Simulation summary

DFT-PBEsol predicts that Ir substituting for Si in YSi2 in P6/mmm (2.08% Ir) has a DOS within ~0.4 eV of E<sub>F</sub> of 0.476 states/eV per atom.

MS0 gives Hg substituting for Zn (site 2 of 2) in La4Zn3Si5 in P-6m2 (1 in 9) a DOS within ~0.4 eV of E<sub>F</sub> of 0.426 states/eV per atom.

SCAN+rVV10 predicts that Mg15Sc in P-6m2 has a DOS within ~0.4 eV of E<sub>F</sub> of 0.471 states/eV per atom.

DFT-PBEsol predicts that TiNb2Si6 in C222 has a DOS within ~0.4 eV of E<sub>F</sub> of 0.288 states/eV per atom, a Voigt–Reuss–Hill shear modulus of 142.5 GPa, a Hill Young's modulus E<sub>H</sub> of 336.9 GPa, a highest Γ-point phonon frequency of the simulation cell of 407.2 1/cm, a Hill-averaged Poisson ratio of 0.182 and a polycrystalline longitudinal sound velocity of 8.376 km s⁻¹.

DFT-HSE06 predicts that neutral Vac<sub>C</sub> (next to 5 Ta and 1 Zr) in zirconium tantalum carbide ZrTa<sub>3</sub>C<sub>4</sub> in I4/mmm (40 atoms per supercell) has a DOS within ~0.4 eV of E<sub>F</sub> of 0.252 states/eV per atom.

WC predicts that Cd<sub>2</sub>HgMg<sub>2</sub>S<sub>4</sub>Se in Imm2 has a DOS within ~0.4 eV of E<sub>F</sub> of 0.178 states/eV per atom.

DFT-HSE06 gives Ge<sub>Ga</sub> in Ti-Ru-Ga compound Ti<sub>2</sub>Ru<sub>3</sub>Ga in P-3m1 (substituted fraction x = 1/6) a DOS within ~0.4 eV of E<sub>F</sub> of 0.366 states/eV per atom.

r2SCAN+D3(BJ) predicts that MgRh6Si4 in P-6m2 has a DOS within ~0.4 eV of E<sub>F</sub> of 0.357 states/eV per atom.

DFT-r2SCAN predicts that Mg<sub>Al</sub> (site 4 of 6) in GaAl<sub>3</sub>N<sub>3</sub>P in Cm (substituted fraction x = 1/18) has a DOS within ~0.4 eV of E<sub>F</sub> of 0.042 states/eV per atom.

HSE03 gives Ag<sub>Pd</sub> in scandium palladium silicide Sc<sub>5</sub>Pd<sub>4</sub>Si<sub>6</sub> in Immm (x_Ag = 8.33%) a DOS within ~0.4 eV of E<sub>F</sub> of 0.242 states/eV per atom.

DFT-HSE06 predicts that Zr<sub>2</sub>Nb<sub>2</sub>Fe<sub>4</sub>As<sub>3</sub>P in Pm has a DOS within ~0.4 eV of E<sub>F</sub> of 0.430 states/eV per atom.

mTASK gives the Ti-Mn-Cr compound Ti<sub>3</sub>Mn<sub>4</sub>Cr in Im-3m (remark: doubtful) a DOS within ~0.4 eV of E<sub>F</sub> of 1.012 states/eV per atom, a spin polarisation of the electronic states near the Fermi level of -44.27 % and a maximum local spin moment of 3.245 μB.

DFT-r2SCAN gives neutral Co<sub>Zr</sub> in ordered Hf<sub>0.75</sub>Zr<sub>0.25</sub>Co in R-3m (32 atoms per supercell) a DOS within ~0.4 eV of E<sub>F</sub> of 0.420 states/eV per atom, a spin polarisation of the electronic states near the Fermi level of 63.54 %, a total magnetic moment per cell of 17.25 μB and a maximum local spin moment of 2.148 μB.

r2SCAN+D3(BJ) predicts that Si<sub>Se</sub> (site 3 of 4) in 6R-TaSe<sub>2</sub> (substituted fraction x = 1/16) has a DOS within ~0.4 eV of E<sub>F</sub> of 0.457 states/eV per atom.

DFT-r2SCAN predicts that neutral Vac<sub>Hf</sub> in HfFeIr<sub>2</sub>Co<sub>2</sub>Ga<sub>2</sub> in P-4m2 (32 atoms per supercell) has a DOS within ~0.4 eV of E<sub>F</sub> of 0.327 states/eV per atom, a spin polarisation of the electronic states near the Fermi level of -14.52 %, a total magnetic moment per cell of 20.45 μB and a maximum local spin moment of 2.958 μB.

r2SCAN+rVV10 predicts that Ni<sub>Mn</sub> (3-fold site) in manganese zinc carbide Mn<sub>3</sub>ZnC<sub>2</sub> in P6<sub>3</sub>/mmc (substituted fraction x = 1/24) has a DOS within ~0.4 eV of E<sub>F</sub> of 0.423 states/eV per atom, a spin polarisation of the electronic states near the Fermi level of -26.72 %, a total magnetic moment per cell of 54.5 μB and a maximum local spin moment of 2.707 μB.